Relaxed structures from a DFT study of interstitial Ni at the Si core of the Frank partial of vacancy type in SiC (P63mc)

They can include metastable forms and reference structures, such as a clean host or a free molecule. Learned potentials proposed many of the starting structures, and made any amorphous part.

The defect in the dipole's cell (C360NiSi360, charge -1, net moment 1 μB), relaxed in r2SCAN:
721
Lattice="15.9459 -19.0004 0.0069 16.0182 19.0004 0.1043 0 0 12.3107" pbc="T T T"
Si 21.262 -10.89 0.046
C 15.938 -9.062 0.032
Si 19.474 -8.432 0.049
C 14.2 -6.476 0.049
C 21.251 -9.002 0.053
Si 24.796 -8.057 0.066
C 19.482 -6.546 0.07
Si 15.986 -5.921 0.066
Si 21.237 -5.866 0.074
C 16.036 -4.054 0.1
C 21.255 -4.002 0.091
C 10.71 -3.7 0.066
Si 17.802 -3.433 0.103
Si 12.552 -3.332 0.1
C 17.882 -1.563 0.137
Si 21.37 -0.904 0.132
C 8.987 2.857 0.119
C 19.494 3.42 0.141
Si 16.037 4.048 0.144
Si 21.254 3.985 0.131
C 10.688 5.59 0.115
Si 7.114 5.737 0.067
C 16.013 5.921 0.118
C 21.276 5.853 0.102
Si 12.458 6.356 0.117
Si 17.775 6.563 0.11
C 7.123 7.642 0.067
C 12.466 8.232 0.097
C 17.77 8.456 0.089
Si 10.656 8.659 0.089
Si 15.995 9.062 0.09
C 10.659 10.537 0.071
C 12.695 -1.508 0.18
Si 10.983 -0.873 0.232
Si 16.142 -0.934 0.15
C 16.125 0.928 0.179
C 21.265 0.919 0.245
Si 14.393 1.544 0.199
Si 19.541 1.547 0.189
C 14.297 3.402 0.156
Si 10.735 3.733 0.152
C 11.043 0.915 0.29
Si 9.223 1.019 0.396
Si 6.349 0.232 1.224
C 4.486 -0.355 1.348
C 7.997 -3.312 1.406
C 2.62 -2.901 1.449
Si 4.45 -2.303 1.42
Si 0.778 0.328 1.433
C 25.28 0.468 1.426
C 16.777 -16.747 1.475
C 18.614 -14.197 1.522
C 13.232 -14.018 1.507
Si 15.028 -13.476 1.517
Si 20.402 -13.52 1.549
C 15.042 -11.556 1.545
C 9.727 -11.075 1.521
Si 13.286 -10.804 1.539
C 7.944 -8.374 1.503
Si 11.516 -8.131 1.54
C 6.163 -5.668 1.478
Si 7.969 -5.217 1.463
Si 27.187 0.534 1.517
C 6.345 2.282 1.48
Si 2.657 2.88 1.472
C 20.398 -11.591 1.575
Si 18.606 -10.993 1.563
C 18.598 -9.093 1.581
C 13.268 -8.912 1.556
C 23.922 -8.761 1.603
Si 16.832 -8.448 1.577
Si 22.117 -8.311 1.596
C 16.847 -6.56 1.602
C 22.118 -6.444 1.609
C 11.522 -6.251 1.556
Si 18.613 -5.932 1.611
Si 13.343 -5.822 1.59
Si 23.865 -5.718 1.603
C 18.651 -4.061 1.637
C 13.402 -3.975 1.635
C 23.844 -3.899 1.603
Si 15.188 -3.413 1.644
Si 20.403 -3.4 1.636
Si 9.817 -3.008 1.608
Si 25.493 -2.98 1.598
C 29.104 -2.943 1.579
Si 24.239 -1.087 1.561
C 30.887 -0.302 1.552
C 27.367 2.539 1.574
Si 29.182 3.039 1.585
Si 8.036 3.299 1.631
Si 23.88 3.805 1.585
C 8.026 5.207 1.618
C 23.932 5.66 1.597
Si 25.751 6.025 1.608
Si 9.774 6.081 1.645
Si 20.418 6.506 1.638
C 9.792 7.962 1.628
Si 7.978 8.361 1.606
C 15.124 8.408 1.633
C 20.417 8.392 1.621
Si 23.991 8.735 1.611
Si 13.328 8.918 1.631
Si 18.657 9.072 1.624
C 13.317 10.814 1.611
C 18.642 10.973 1.607
Si 11.509 11.276 1.605
Si 22.201 11.421 1.603
Si 16.859 11.624 1.606
C 11.495 13.191 1.594
C 16.841 13.55 1.588
Si 13.213 14.071 1.588
Si 18.636 14.174 1.579
Si 14.962 16.758 1.564
C 15.284 -1.551 1.688
C 20.503 -1.543 1.669
Si 13.556 -0.916 1.717
Si 18.744 -0.934 1.679
C 13.569 0.924 1.748
C 18.694 0.927 1.723
Si 16.963 1.558 1.715
C 11.681 3.313 1.702
C 16.899 3.434 1.685
C 22.096 3.363 1.671
Si 13.414 3.978 1.691
Si 18.647 4.05 1.677
C 13.373 5.828 1.659
C 18.643 5.928 1.651
Si 15.128 6.523 1.654
C 9.95 -1.179 1.8
Si 11.831 1.5 1.803
Si 22.191 1.504 1.811
C 8.764 -0.07 2.043
C 7.28 -0.558 2.609
Si 7.177 -2.507 2.9
Si 3.558 0.307 2.922
Si 24.477 1.279 2.924
C 14.038 -16.678 3.017
Si 15.866 -16.089 3.021
Si 12.379 -13.273 3.049
Si 8.847 -7.837 3.041
C 8.833 -5.939 3.019
Si 5.31 -4.944 3.009
C 5.342 -3 2.969
C 1.71 -0.322 2.962
C 3.582 2.239 3.002
Si 5.399 2.906 3.027
C 15.912 -14.161 3.052
Si 17.71 -13.55 3.065
C 17.716 -11.63 3.095
C 12.383 -11.359 3.073
Si 15.943 -10.957 3.088
Si 21.262 -10.89 3.121
Si 10.635 -10.547 3.061
C 15.938 -9.062 3.108
C 21.251 -9.002 3.129
C 10.602 -8.657 3.071
Si 14.181 -8.351 3.101
Si 19.474 -8.432 3.125
Si 24.796 -8.057 3.142
C 14.2 -6.476 3.126
C 19.482 -6.546 3.146
C 24.798 -6.186 3.141
Si 15.986 -5.921 3.143
Si 21.237 -5.866 3.15
Si 10.662 -5.562 3.095
Si 26.519 -5.289 3.139
C 10.71 -3.7 3.143
C 26.491 -3.359 3.135
Si 22.994 -3.316 3.141
Si 28.148 -2.338 3.115
C 23.173 -1.424 3.129
C 28.066 -0.263 3.086
Si 29.95 0.361 3.094
C 24.705 3.112 3.106
Si 26.542 3.354 3.116
C 5.38 4.868 3.08
C 26.599 5.28 3.14
Si 7.114 5.737 3.143
Si 23.073 6.338 3.142
C 7.123 7.642 3.142
C 23.074 8.216 3.148
C 10.659 10.538 3.142
C 21.303 10.852 3.144
C 15.977 10.966 3.147
Si 14.177 11.523 3.14
Si 19.538 11.585 3.142
C 14.152 13.461 3.118
C 19.526 13.507 3.122
Si 15.926 14.18 3.123
C 15.893 16.114 3.107
Si 17.719 16.752 3.091
C 16.036 -4.053 3.177
C 21.255 -4.002 3.167
Si 17.802 -3.433 3.181
Si 12.552 -3.332 3.177
C 17.882 -1.563 3.216
Si 16.142 -0.935 3.228
Si 21.373 -0.904 3.214
C 8.987 2.857 3.196
C 14.297 3.402 3.234
C 19.495 3.42 3.218
Si 10.735 3.733 3.229
Si 16.037 4.048 3.221
Si 21.254 3.985 3.207
C 10.688 5.59 3.192
C 16.013 5.92 3.195
C 21.276 5.853 3.178
Si 12.458 6.356 3.193
Si 17.775 6.563 3.187
C 12.466 8.232 3.173
C 17.77 8.456 3.166
Si 10.656 8.659 3.163
Si 21.32 8.959 3.155
Si 15.994 9.063 3.167
C 12.695 -1.508 3.258
Si 10.983 -0.873 3.309
C 16.127 0.928 3.256
C 21.273 0.921 3.324
Si 14.393 1.544 3.276
Si 19.545 1.547 3.267
C 11.043 0.915 3.367
Si 9.223 1.019 3.474
Si 6.35 0.232 4.301
C 4.488 -0.355 4.425
Si 7.969 -5.217 4.54
C 7.996 -3.312 4.484
C 2.623 -2.902 4.525
Si 4.452 -2.304 4.497
Si 0.778 0.329 4.513
C 25.283 0.477 4.505
Si 2.66 2.881 4.55
C 16.781 -16.743 4.554
C 18.617 -14.195 4.6
C 13.235 -14.002 4.583
Si 15.033 -13.466 4.595
Si 20.404 -13.519 4.626
C 15.044 -11.549 4.623
C 9.726 -11.067 4.595
Si 18.608 -10.99 4.639
Si 13.287 -10.8 4.615
C 13.268 -8.91 4.632
C 7.943 -8.373 4.58
Si 11.515 -8.131 4.617
C 11.522 -6.251 4.634
C 6.163 -5.668 4.555
C 29.117 -3 4.631
Si 24.252 -1.087 4.646
C 30.881 -0.298 4.637
Si 27.192 0.585 4.614
C 6.346 2.283 4.557
C 27.364 2.582 4.644
C 20.4 -11.59 4.652
C 18.599 -9.091 4.657
C 23.92 -8.767 4.677
Si 16.832 -8.447 4.653
Si 22.116 -8.314 4.673
C 16.848 -6.559 4.679
C 22.115 -6.447 4.685
Si 18.614 -5.932 4.688
Si 13.343 -5.822 4.667
Si 23.86 -5.724 4.679
C 18.653 -4.061 4.714
C 13.402 -3.975 4.712
C 23.837 -3.905 4.679
Si 15.188 -3.413 4.722
Si 20.405 -3.4 4.715
Si 9.816 -3.008 4.685
Si 25.486 -3 4.672
C 20.505 -1.542 4.749
Si 29.185 3.063 4.662
Si 8.036 3.299 4.709
C 22.095 3.367 4.749
Si 23.878 3.814 4.658
C 8.026 5.208 4.695
C 23.931 5.666 4.671
C 13.374 5.827 4.736
C 18.644 5.927 4.728
Si 25.748 6.038 4.678
Si 9.775 6.08 4.722
Si 15.13 6.521 4.731
Si 20.419 6.506 4.715
C 9.793 7.961 4.704
Si 7.978 8.358 4.682
C 15.126 8.405 4.71
C 20.418 8.392 4.698
Si 23.99 8.737 4.687
Si 13.33 8.913 4.706
Si 18.658 9.071 4.701
C 13.321 10.807 4.682
C 18.642 10.972 4.684
Si 11.511 11.26 4.676
Si 22.201 11.421 4.68
Si 16.859 11.62 4.682
C 11.496 13.167 4.665
C 16.84 13.546 4.663
Si 13.225 14.02 4.651
Si 18.636 14.172 4.656
Si 14.963 16.756 4.65
C 15.283 -1.552 4.766
Si 13.556 -0.916 4.794
Si 18.745 -0.934 4.758
C 13.569 0.924 4.825
C 18.696 0.928 4.8
Si 16.964 1.558 4.792
C 11.681 3.313 4.779
C 16.899 3.434 4.762
Si 13.414 3.978 4.768
Si 18.648 4.049 4.754
C 9.95 -1.179 4.878
Si 11.83 1.5 4.88
Si 22.189 1.511 4.897
C 8.764 -0.07 5.12
C 7.28 -0.558 5.687
C 5.342 -3 6.047
Si 7.177 -2.507 5.978
C 1.715 -0.322 6.039
Si 3.56 0.308 5.999
Si 24.472 1.3 5.99
C 14.065 -16.619 6.094
Si 15.881 -16.062 6.099
C 15.924 -14.141 6.13
Si 17.717 -13.54 6.143
Si 12.382 -13.256 6.125
Si 10.634 -10.546 6.139
C 10.601 -8.656 6.149
Si 8.846 -7.837 6.119
C 8.832 -5.938 6.097
Si 5.31 -4.944 6.087
C 3.584 2.24 6.08
Si 5.4 2.906 6.105
C 17.721 -11.623 6.173
C 12.386 -11.348 6.15
Si 15.946 -10.951 6.165
Si 21.263 -10.89 6.199
C 15.939 -9.058 6.186
C 21.251 -9.002 6.207
Si 14.181 -8.35 6.178
Si 19.474 -8.431 6.203
Si 24.789 -8.074 6.22
C 14.2 -6.475 6.204
C 19.483 -6.545 6.224
C 24.784 -6.212 6.218
Si 15.987 -5.921 6.221
Si 21.238 -5.866 6.228
Si 10.662 -5.562 6.172
Si 26.499 -5.359 6.213
C 21.259 -4.001 6.247
C 10.71 -3.7 6.221
C 26.453 -3.468 6.202
Si 22.999 -3.314 6.222
Si 28.14 -2.663 6.171
C 23.181 -1.42 6.209
C 28.084 0.058 6.19
Si 29.961 0.444 6.164
C 24.702 3.131 6.179
Si 26.533 3.41 6.182
C 5.381 4.868 6.158
C 26.597 5.314 6.21
Si 7.114 5.736 6.221
Si 23.075 6.339 6.221
C 7.123 7.641 6.219
C 23.076 8.217 6.226
C 17.773 8.454 6.244
Si 10.657 8.653 6.24
Si 21.321 8.959 6.233
Si 15.998 9.057 6.245
C 10.658 10.529 6.219
C 21.303 10.851 6.222
C 15.982 10.957 6.225
Si 14.183 11.505 6.216
Si 19.538 11.585 6.22
C 14.157 13.431 6.194
C 19.526 13.507 6.2
Si 15.926 14.168 6.199
C 15.903 16.107 6.179
Si 17.725 16.752 6.166
C 16.036 -4.053 6.255
Si 17.802 -3.433 6.259
Si 12.552 -3.332 6.255
C 17.881 -1.563 6.292
C 12.694 -1.508 6.335
Si 16.142 -0.935 6.305
Si 21.377 -0.903 6.293
C 16.126 0.928 6.332
Si 19.544 1.547 6.346
C 8.987 2.857 6.274
C 14.297 3.402 6.311
C 19.495 3.421 6.296
Si 10.735 3.733 6.306
Si 16.038 4.047 6.299
Si 21.255 3.988 6.286
C 10.688 5.59 6.269
C 16.014 5.919 6.273
C 21.277 5.855 6.256
Si 12.459 6.355 6.271
Si 17.776 6.561 6.264
C 12.468 8.23 6.25
Si 10.983 -0.872 6.387
C 11.043 0.915 6.445
C 21.272 0.922 6.406
Si 14.393 1.544 6.353
Si 9.223 1.019 6.551
Si 6.35 0.232 7.379
C 4.488 -0.356 7.504
C 16.786 -16.735 7.631
C 6.163 -5.668 7.633
Si 7.968 -5.217 7.618
C 7.996 -3.312 7.562
C 2.622 -2.903 7.604
Si 4.452 -2.304 7.576
Si 0.785 0.334 7.589
C 25.266 0.521 7.577
C 6.346 2.283 7.635
Si 2.663 2.885 7.628
C 18.62 -14.192 7.678
C 13.242 -13.978 7.662
Si 15.04 -13.452 7.673
Si 20.405 -13.518 7.704
C 20.401 -11.589 7.73
C 15.048 -11.54 7.7
C 9.728 -11.067 7.677
Si 18.61 -10.987 7.718
Si 13.289 -10.796 7.694
C 18.6 -9.089 7.736
C 13.269 -8.907 7.711
C 7.943 -8.373 7.658
Si 16.832 -8.446 7.732
Si 11.515 -8.131 7.695
C 11.522 -6.251 7.712
Si 13.343 -5.822 7.745
C 29.174 -3.142 7.731
Ni 28.447 -1.257 7.75
Si 24.275 -1.077 7.715
C 30.887 -0.282 7.707
Si 27.157 0.794 7.666
C 27.347 2.702 7.723
Si 29.192 3.1 7.739
Si 23.88 3.814 7.741
C 11.489 13.143 7.75
C 16.839 13.543 7.743
Si 13.229 13.962 7.743
Si 18.635 14.171 7.735
Si 14.988 16.727 7.72
C 23.918 -8.773 7.758
Si 22.115 -8.315 7.751
C 16.848 -6.559 7.757
C 22.115 -6.447 7.764
Si 18.614 -5.932 7.766
Si 23.861 -5.726 7.759
C 18.652 -4.061 7.792
C 13.402 -3.975 7.79
C 23.848 -3.905 7.758
Si 15.188 -3.413 7.799
Si 20.404 -3.401 7.791
Si 9.816 -3.008 7.763
Si 25.508 -3.002 7.755
C 15.283 -1.551 7.843
C 20.502 -1.543 7.824
Si 18.743 -0.934 7.834
Si 8.036 3.299 7.787
C 16.899 3.434 7.84
C 22.095 3.369 7.828
Si 13.414 3.978 7.846
Si 18.648 4.049 7.832
C 8.026 5.208 7.773
C 23.932 5.667 7.752
C 13.374 5.827 7.815
C 18.644 5.927 7.806
Si 25.749 6.039 7.763
Si 9.775 6.08 7.801
Si 15.13 6.519 7.809
Si 20.419 6.506 7.794
C 9.793 7.96 7.783
Si 7.978 8.354 7.762
C 15.128 8.403 7.788
C 20.419 8.392 7.776
Si 23.991 8.737 7.767
Si 13.333 8.91 7.786
Si 18.658 9.07 7.779
C 13.324 10.804 7.765
C 18.643 10.971 7.762
Si 11.51 11.244 7.76
Si 22.201 11.421 7.758
Si 16.859 11.617 7.761
Si 13.556 -0.916 7.872
C 13.569 0.924 7.903
C 18.692 0.928 7.877
Si 16.962 1.558 7.869
C 11.68 3.313 7.857
C 9.95 -1.179 7.956
Si 11.83 1.5 7.958
Si 22.179 1.513 7.984
C 8.764 -0.07 8.198
C 7.28 -0.558 8.765
C 5.342 -3 9.125
Si 7.178 -2.507 9.056
C 1.714 -0.322 9.117
Si 3.56 0.308 9.077
Si 24.454 1.299 9.088
C 14.068 -16.611 9.169
Si 15.882 -16.058 9.175
C 15.925 -14.138 9.207
Si 17.718 -13.539 9.221
Si 12.381 -13.258 9.208
C 12.386 -11.349 9.229
Si 15.946 -10.951 9.245
Si 10.635 -10.546 9.22
C 10.601 -8.657 9.228
Si 8.846 -7.837 9.197
C 8.832 -5.939 9.175
Si 5.31 -4.944 9.165
C 28.081 0.106 9.175
Si 29.961 0.455 9.249
C 3.584 2.24 9.158
Si 5.4 2.906 9.183
C 5.381 4.868 9.236
Si 17.725 16.752 9.247
C 17.722 -11.622 9.25
Si 21.263 -10.89 9.278
C 15.939 -9.058 9.265
C 21.251 -9.003 9.286
Si 14.181 -8.35 9.258
Si 19.474 -8.431 9.282
Si 24.789 -8.075 9.299
C 14.199 -6.475 9.282
C 19.483 -6.545 9.303
C 24.783 -6.213 9.299
Si 15.986 -5.921 9.299
Si 21.238 -5.866 9.306
Si 10.662 -5.563 9.25
Si 26.498 -5.363 9.3
C 16.036 -4.053 9.333
C 21.258 -4.002 9.323
C 10.71 -3.7 9.299
C 26.452 -3.474 9.302
Si 17.802 -3.433 9.336
Si 12.552 -3.332 9.333
Si 22.998 -3.314 9.294
Si 28.145 -2.685 9.3
C 23.177 -1.42 9.272
C 24.702 3.128 9.266
Si 26.533 3.401 9.287
C 26.597 5.309 9.308
C 10.688 5.59 9.348
Si 7.114 5.736 9.3
C 21.277 5.855 9.335
Si 23.075 6.338 9.302
Si 12.459 6.355 9.35
Si 17.776 6.561 9.343
C 7.123 7.641 9.299
C 12.468 8.23 9.33
C 23.076 8.216 9.305
C 17.773 8.454 9.322
Si 10.657 8.653 9.322
Si 21.321 8.958 9.312
Si 15.998 9.057 9.323
C 10.658 10.529 9.304
C 21.303 10.851 9.3
C 15.982 10.957 9.305
Si 14.182 11.505 9.308
Si 19.538 11.584 9.298
C 14.156 13.431 9.297
C 19.526 13.507 9.278
Si 15.926 14.167 9.281
C 15.903 16.106 9.264
C 17.881 -1.563 9.37
C 12.695 -1.508 9.413
Si 16.141 -0.934 9.383
Si 21.373 -0.904 9.365
C 16.125 0.928 9.41
Si 14.392 1.544 9.431
Si 19.537 1.547 9.424
C 8.987 2.857 9.352
C 14.296 3.402 9.389
C 19.494 3.421 9.374
Si 10.734 3.733 9.385
Si 16.037 4.047 9.377
Si 21.254 3.988 9.365
C 16.014 5.919 9.351
Si 10.983 -0.872 9.465
C 11.043 0.915 9.522
C 21.258 0.919 9.483
Si 9.223 1.019 9.629
Si 6.35 0.232 10.457
C 7.996 -3.312 10.639
C 4.488 -0.355 10.582
C 16.78 -16.742 10.707
C 13.235 -14.001 10.741
C 7.943 -8.373 10.736
C 6.163 -5.668 10.711
Si 7.969 -5.217 10.696
C 2.623 -2.902 10.683
Si 4.452 -2.304 10.654
Si 0.777 0.33 10.664
C 25.273 0.48 10.656
Si 27.185 0.593 10.731
C 6.346 2.283 10.713
Si 2.66 2.882 10.706
C 18.617 -14.195 10.755
Si 15.033 -13.466 10.75
Si 20.404 -13.519 10.783
C 20.4 -11.59 10.809
C 15.044 -11.549 10.778
C 9.727 -11.07 10.757
Si 18.608 -10.99 10.797
Si 13.287 -10.8 10.773
C 18.599 -9.091 10.815
C 13.268 -8.91 10.79
C 23.919 -8.768 10.839
Si 16.832 -8.447 10.811
Si 22.115 -8.314 10.83
Si 11.515 -8.131 10.773
C 16.847 -6.56 10.835
C 22.115 -6.447 10.844
C 11.522 -6.251 10.79
Si 18.614 -5.932 10.844
Si 13.343 -5.822 10.823
Si 23.859 -5.724 10.839
C 23.836 -3.906 10.837
Si 9.817 -3.008 10.841
Si 25.485 -3.001 10.836
C 29.12 -3.011 10.843
Si 24.249 -1.087 10.786
C 30.877 -0.296 10.776
C 27.362 2.582 10.816
Si 29.184 3.064 10.818
Si 23.879 3.81 10.822
C 23.931 5.664 10.833
Si 25.749 6.034 10.848
Si 7.978 8.357 10.842
Si 23.991 8.736 10.846
C 13.321 10.807 10.849
C 18.642 10.972 10.841
Si 11.511 11.259 10.844
Si 22.201 11.421 10.836
Si 16.859 11.62 10.84
C 11.496 13.164 10.835
C 16.84 13.546 10.823
Si 13.226 14.015 10.839
Si 18.636 14.172 10.813
Si 14.961 16.755 10.789
C 18.652 -4.061 10.869
C 13.402 -3.975 10.868
Si 15.188 -3.413 10.877
Si 20.404 -3.401 10.868
C 15.283 -1.551 10.921
C 20.502 -1.544 10.9
Si 13.556 -0.916 10.95
Si 18.743 -0.934 10.911
Si 16.96 1.558 10.948
Si 8.036 3.299 10.865
C 11.681 3.313 10.935
C 16.898 3.434 10.918
C 22.095 3.365 10.906
Si 13.414 3.978 10.924
Si 18.647 4.05 10.91
C 8.026 5.208 10.852
C 13.374 5.827 10.893
C 18.643 5.928 10.885
Si 9.775 6.08 10.879
Si 15.13 6.521 10.887
Si 20.419 6.506 10.872
C 9.793 7.961 10.863
C 15.126 8.405 10.866
C 20.418 8.392 10.854
Si 13.331 8.913 10.866
Si 18.658 9.071 10.857
C 9.95 -1.179 11.033
C 13.569 0.924 10.981
C 18.689 0.927 10.956
Si 11.83 1.5 11.036
Si 22.183 1.506 11.047
C 8.764 -0.07 11.276
C 7.28 -0.558 11.842
Si 7.178 -2.507 12.134
C 14.037 -16.677 12.245
Si 5.31 -4.944 12.242
C 5.342 -3 12.203
C 1.71 -0.322 12.193
Si 3.557 0.307 12.154
Si 24.468 1.279 12.163
C 3.582 2.239 12.236
Si 15.866 -16.089 12.252
C 15.912 -14.161 12.284
Si 17.71 -13.55 12.298
Si 12.379 -13.273 12.285
C 17.717 -11.63 12.328
C 12.384 -11.359 12.307
Si 15.943 -10.957 12.323
Si 10.635 -10.548 12.298
C 10.602 -8.658 12.306
Si 14.181 -8.352 12.335
Si 8.847 -7.838 12.275
C 8.833 -5.939 12.252
Si 10.662 -5.562 12.328
Si 28.148 -2.341 12.347
C 28.065 -0.264 12.289
Si 29.948 0.362 12.32
Si 5.399 2.906 12.261
C 24.704 3.111 12.342
C 5.38 4.868 12.314
C 15.893 16.115 12.335
Si 17.718 16.753 12.323
C 24.798 -6.187 12.375
Si 26.519 -5.29 12.374
C 26.49 -3.361 12.367
Si 22.993 -3.316 12.375
C 23.171 -1.424 12.353
Si 26.541 3.353 12.358
C 26.599 5.279 12.382
Si 23.074 6.337 12.379
C 23.074 8.215 12.383
Si 21.321 8.959 12.389
C 21.303 10.851 12.377
C 15.977 10.965 12.383
Si 14.178 11.522 12.385
Si 19.538 11.585 12.376
C 14.153 13.458 12.376
C 19.526 13.507 12.356
Si 15.926 14.18 12.358
